First-principles data

crystal  symmetry  case  theory  remark  result
quartz (SiO<sub>2</sub>)  No. 154  P at the O position, charge 0, spin 1/2, about C1 symmetry, nucleus: O with 2 Si at 1.61 Å, 2.97 Å from the atom with the most spin  hybrid DFT (HSE06)  -  PAW-sphere p spin population of the atom 0.009 electrons
bare InAs(110)  -  etch step HBr(g) → Br (on 1 In) + H (on 1 As) (HBr splitting its H-Br bond, starting over In and As), 1.57 nm² cell  rev-vdW-DF2//r2SCAN+rVV10  not checked against measurements  pre-reaction adsorption energy, negative for a bound state -0.31 eV; reaction energy from the separated reactants to the product -1.25 eV
amorphous InGaZnO4 of low density (5.24 g/cm³)  -  O atom (bonded to 2 Ga and 2 Zn; 3.66 Å from the defect) at interstitial H (charge -1; as a hydroxyl; nearest metals Ga at 2.5 Å, Zn at 2.5 Å, In at 2.7 Å, Zn at 3.0 Å and In at 3.1 Å)  DFT (r2SCAN)  such values missed their lab check; a learned potential made the glass; it may ionize in a larger cell; metals trap two of the electrons, and in HSE06 such forms are almost never as stable as charge +1; includes a lasting rearrangement of the glass  ¹⁷O NMR quadrupolar coupling parameter C_Q -3.39 MHz; asymmetry parameter η of the electric field gradient tensor 0.63
Si<sub>40</sub>O<sub>70</sub> model of amorphous SiOₓ with x = 1.75  -  reaction Si-O + NH3 → Si-NH2 + H-O of one molecule with one Si-O bond, at one 1.63 Å bond picked as typical, with the attacked Si bonded to 3 O and 1 Si, and the leaving O to 2 Si at an angle of 147° to the bond  PBE0-D3(BJ) on r2SCAN+rVV10 geometries  the glass is a bond-switching model  calculated electronic gap of the cell at k = 0 before the gas molecule enters 6.37 eV; calculated Γ-point electronic gap of the cell in the initial state (molecule in place, not yet reacted) 6.32 eV
SiCl<sub>2</sub>I* dissociation to SiCl<sub>2</sub>* and I* on Mo/Si-terminated t-MoSi<sub>2</sub>(110)  -  -  RPBE//rev-vdW-DF2  the top lies below the separated reactants or products  E<sub>a</sub> from the adsorbed reactant -0.10 eV
interstitial H in the SiO<sub>2</sub>/Si(111) interface region  -  5.3 Å into the amorphous SiO2 from interface 2, bonded to 1 O at charge +1, bonded to 1 Si at charge -1  DFT (r2SCAN)  one site in one model; shallow levels aren't counted  stable charge state at the Si VBM 1 e; most stable charge state for a Fermi level at the Si conduction-band edge -1 e
3-atom Rh cluster on chlorinated monoclinic HfO2(-111), with 2.3 terminal Cl and 6.9 bridging Cl per nm²  -  lowest form found, including any reaction with the surface  rev-vdW-DF2  the same calculation in r2SCAN+rVV10 missed its lab check; may include a change of the surface itself; an atom lies within the surface; it reacts with the surface, and a lower structure may well be missing  −E<sub>form</sub> per atom of the adsorbed cluster, relative to isolated adatoms (positive = stable) 0.89 eV
the reaction MoO(HCl)(NH)Cl* → MoO(NH)Cl* + HCl* on Mo/N-terminated β-Mo2N(001)  -  -  RPBE//rev-vdW-DF2  this method puts whole depositions too far uphill  ΔE<sub>rxn</sub> (species adsorbed separately) -0.12 eV
H/Si(110) surface, H-covered everywhere but the reaction site  -  reaction Cl* + H* → HCl(g) (recombinative desorption) at two bonded surface atoms (Ge-Cl and Ge-H), 1.25 nm² cell  HSE06-D3(BJ)//r2SCAN+rVV10 with a ωB97M-V cluster correction  not checked against measurements  ΔE<sub>rxn</sub> (separated products) 2.26 eV; surface reaction energy excluding product desorption 1.93 eV; energy of desorption of the gaseous product 0.33 eV
the aqueous equilibrium [YCl(H2O)7]²⁺ ⇌ [YCl(OH)(H2O)6]⁺ + H⁺  -  -  DLPNO-CCSD(T)/CBS//B3LYP-D4 plus ωB97M-V/SMD solvation with no outer waters and a literature proton hydration energy  the same calculation in ωB97M-V/SMD missed its lab check; the method's mean absolute error on like measurements is 4.4 log units  acidity constant pK_a at 25 °C 9.1
cyclo-BBB adsorbed on Ru(10-15)  -  -  r2SCAN+rVV10//rev-vdW-DF2  the same calculation in rev-vdW-DF2 missed its lab check  E<sub>f</sub> (vs. BH<sub>3</sub>(g), H<sub>2</sub>(g)) -4.64 eV
the gas-phase dissociation MoF2(NH2)⁺ → MoF2 + NH2⁺  -  -  ωB97M-V//ωB97X-D3(BJ)  not checked against measurements  ΔE of dissociation at 0 K 6.43 eV